Computed values

Al4GeO8 [No. 115] by HSE => calculated electronic band gap 5.81 eV
double perovskite Ca2FeOsO6 [P21/c], (001) surface by r2SCAN+U (remark: may be polar) => E_surf 1.42 J m⁻²
Sn2CrO6 [No. 31] by r2SCAN+U+rVV10 => volume 11.1 Å³/atom
calcium selenate [No. 74] by r²SCAN => mass density 3.68 g/cc, E_compound − E_competing phases 35 meV atom⁻¹, cohesive energy of the solid 4.44 eV/atom; vs experimental value: CaSeO4 (tetragonal, I41/a): density 3.93 g/cm³